Computed values

Calculations on the reaction IrH(PF3)4(g) + CH3OH(g) + 7/4 O2(g) → Ir(s) + 4 PF3(g) + CO2(g) + 5/2 H2O(g) with r2SCAN+rVV10//rev-vdW-DF2 (remark: this method missed its lab check, putting depositions too far uphill) yield a ZPE-uncorrected reaction energy (electronic energies only) of -4.61 eV, a Gibbs free energy of reaction at 200 °C and 1 bar partial pressure of each gas of -7.51 eV, a Gibbs free energy of reaction at 300 °C and 1 bar partial pressure of each gas of -8.08 eV and a Gibbs free energy of reaction at 400 °C and 1 bar partial pressure of each gas of -8.64 eV.